First-principles data

At the HSE06 hybrid DFT level, MnNiP2S6 (C2) shows a largest spin moment on one atom of 4.427 μB.

At the DFT (PBEsol) level, Ge4ScBi3Te10 (Pm) (-0.75% biaxial strain in the (001) plane) shows a volume of 30.3 Å³ per atom.